Simulation summary

At the r2SCAN level, cubic Cu2O3 [Ia-3, #206] shows a 3d orbital population per Cu atom (occupied states) of 9.0, a barycentre of the filled part of the Cu 3d band referenced to the Fermi energy of -3.24 eV, a 2p orbital population per O atom (occupied states) of 4.9 and a barycentre of the filled part of the O 2p band referenced to the Fermi energy of -3.88 eV.

According to r2SCAN, Sr2Au6InGa [C2/m] has a 5d orbital population per Au atom (occupied states) of 9.7, a barycentre of the filled part of the Au 5d band referenced to the Fermi energy of -4.65 eV, a 5s orbital population per In atom (occupied states) of 1.4, a barycentre of the filled part of the In 5s band referenced to the Fermi energy of -5.99 eV, a 5p orbital population per In atom (occupied states) of 2.7 and a barycentre of the filled part of the In 5p band referenced to the Fermi energy of -3.04 eV.

At the r2SCAN+rVV10 level, rhombohedral TiSiTe3 [R-3, #148] shows a 3d orbital population per Ti atom (occupied states) of 2.7, a centroid of the occupied Ti 3d PDOS (E_VBM = 0) of -1.67 eV, a 3p orbital population per Si atom (occupied states) of 2.6, a 5s orbital population per Te atom (occupied states) of 1.8, a centroid of the occupied Te 5s PDOS (E_VBM = 0) of -11.21 eV and a 5p orbital population per Te atom (occupied states) of 4.4.

According to r2SCAN+rVV10, monoclinic Tl5PaS4 [C2/m, #12] has a 3p orbital population per S atom (occupied states) of 4.5 and a barycentre of the filled part of the S 3p band referenced to the Fermi energy of -3.87 eV.

According to r2SCAN+rVV10, monoclinic InRuF6 [C2/m, #12] has a 5s orbital population per In atom (occupied states) of 0.4, a centroid of the occupied In 5s PDOS (E_VBM = 0) of -7.74 eV, a 5p orbital population per In atom (occupied states) of 0.5, a centroid of the occupied In 5p PDOS (E_VBM = 0) of -6.50 eV, a 4d orbital population per Ru atom (occupied states) of 6.0 and a centroid of the occupied Ru 4d PDOS (E_VBM = 0) of -2.35 eV.

At the r2SCAN+rVV10 level, monoclinic (NO)(SO3Cl) [P2_1/c, #14] shows a 2p orbital population per O atom (occupied states) of 4.3 and a centroid of the occupied O 2p PDOS (E_VBM = 0) of -3.40 eV.

According to r2SCAN+rVV10, C7H5ClN4O [P21/c] has a 2p orbital population per C atom (occupied states) of 2.8, a centroid of the occupied C 2p PDOS (E_VBM = 0) of -4.60 eV, a 1s orbital population per H atom (occupied states) of 0.7, a centroid of the occupied H 1s PDOS (E_VBM = 0) of -5.40 eV, a 2p orbital population per O atom (occupied states) of 4.5 and a centroid of the occupied O 2p PDOS (E_VBM = 0) of -2.85 eV.

According to r2SCAN+rVV10, HgH2F3 [P21/m] has a 5d orbital population per Hg atom (occupied states) of 9.9, a barycentre of the filled part of the Hg 5d band referenced to the Fermi energy of -6.62 eV, a 1s orbital population per H atom (occupied states) of 0.3, a barycentre of the filled part of the H 1s band referenced to the Fermi energy of -8.81 eV, a 2p orbital population per F atom (occupied states) of 5.6 and a barycentre of the filled part of the F 2p band referenced to the Fermi energy of -5.11 eV.

According to r2SCAN, La3Ag4Ga4 [Immm] has a 5d orbital population per La atom (occupied states) of 2.1, a barycentre of the filled part of the La 5d band referenced to the Fermi energy of -2.07 eV, a 4f orbital population per La atom (occupied states) of 0.1, a barycentre of the filled part of the La 4f band referenced to the Fermi energy of -1.46 eV, a 4d orbital population per Ag atom (occupied states) of 9.7 and a barycentre of the filled part of the Ag 4d band referenced to the Fermi energy of -5.17 eV.

According to r2SCAN, Ru2Sb2O7 [Fd-3m] has a 4d orbital population per Ru atom (occupied states) of 6.1, a centroid of the occupied Ru 4d PDOS (E_VBM = 0) of -2.47 eV, a 5s orbital population per Sb atom (occupied states) of 1.6, a centroid of the occupied Sb 5s PDOS (E_VBM = 0) of -7.72 eV, a 5p orbital population per Sb atom (occupied states) of 1.4 and a centroid of the occupied Sb 5p PDOS (E_VBM = 0) of -5.52 eV.

According to r2SCAN, rhombohedral Ba3BiO6 [R-3, #148] has a 5p orbital population per Ba atom (occupied states) of 5.9, a barycentre of the filled part of the Ba 5p band referenced to the Fermi energy of -10.44 eV, a 6s orbital population per Bi atom (occupied states) of 0.9, a barycentre of the filled part of the Bi 6s band referenced to the Fermi energy of -7.70 eV, a 6p orbital population per Bi atom (occupied states) of 1.1 and a barycentre of the filled part of the Bi 6p band referenced to the Fermi energy of -3.12 eV.

At the r2SCAN level, orthorhombic TbRhSb [Pnma, #62] shows a 5d orbital population per Tb atom (occupied states) of 2.2, a barycentre of the filled part of the Tb 5d band referenced to the Fermi energy of -2.55 eV, a 4d orbital population per Rh atom (occupied states) of 8.5, a barycentre of the filled part of the Rh 4d band referenced to the Fermi energy of -2.39 eV, a 5s orbital population per Sb atom (occupied states) of 1.4 and a barycentre of the filled part of the Sb 5s band referenced to the Fermi energy of -10.20 eV.